With the study of a defect (r2SCAN, against HSE06's band edges, with one trapped carrier's self-interaction removed), we obtain for interstitial Cl in Cu2Nb8O21 [C2/m] a formation energy of the defect with the Fermi level at mid-gap, under growth conditions that favour it of 3.76 eV and a midgap interstitial formation energy E_form relative to the elemental phase of 2.56 eV.
With the study of a defect (r2SCAN, against HSE06's band edges), we obtain for an O self-interstitial in Sc2In4O9 [P-3c1] a formation energy of the defect with the Fermi level at mid-gap, under growth conditions that favour it of 2.91 eV and a midgap interstitial formation energy E_form relative to the elemental phase of 1.81 eV.
With the study of a defect (r2SCAN, against HSE06's band edges), we obtain for a Li interstitial defect in ZnAl2GeN4 [I-42m] a formation energy of the defect with the Fermi level at mid-gap, under growth conditions that favour it of 1.22 eV and a midgap interstitial formation energy E_form relative to the elemental phase of 0.29 eV.
Calculations on a Fe interstitial defect in Cu2ZnSnSe2S2 [Fmm2] with the study of a defect (r2SCAN, against HSE06's band edges) yield a formation energy of the defect with the Fermi level at mid-gap, under growth conditions that favour it of 2.30 eV and a midgap interstitial formation energy E_form relative to the elemental phase of 1.73 eV.
With the study of a defect (r2SCAN, against HSE06's band edges), we obtain for a H interstitial defect in Cs2Mg3SnP4 [Cm] a formation energy of the defect with the Fermi level at mid-gap, under growth conditions that favour it of 0.47 eV.
With the study of a defect (r2SCAN, against HSE06's band edges), we obtain for interstitial Cl in BaLaGa3O7 [Cmm2] a formation energy of the defect with the Fermi level at mid-gap, under growth conditions that favour it of 1.69 eV and a formation energy of interstitial Cl at mid-gap, referenced to elemental Cl of 0.08 eV.
Calculations on a substitutional Sc impurity at the Ni site in Mg6NiO8 [Fm-3m] with the study of a defect (r2SCAN, against HSE06's band edges) yield a formation energy of the defect with the Fermi level at mid-gap, under growth conditions that favour it of 2.54 eV and a mid-gap defect formation energy minimised over sites and allowed chemical potentials of 2.54 eV.
Calculations on Ag on Fe's site in marcasite FeTe2 [Pnnm] with the study of a defect (r2SCAN, against HSE06's band edges) yield a formation energy of the defect with the Fermi level at mid-gap, under growth conditions that favour it of 1.43 eV.